Tetrakis(ethylmethylamido)hafnium adsorbed on a full inhibitor layer of butylphosphonic acid (bound by BuPO3H2 + OH* → PC4H10O3* + H2O; 3.4 per nm²), less one molecule per cell, on amorphous SiO2 with 4.1 OH per 100 Å² of surface (1.45 nm² supercell, gas pressure 10 Pa) was studied in transition-state theory on ωB97M-V//r²SCAN+rVV10 (remark: not checked against measurements; one patch of a glass that a learned potential made; the slab has a lower form; with estimated vibrations), where its log10(θ) at adsorption-desorption equilibrium for the intact molecule, 250 °C, reactions ignored equals -3.9.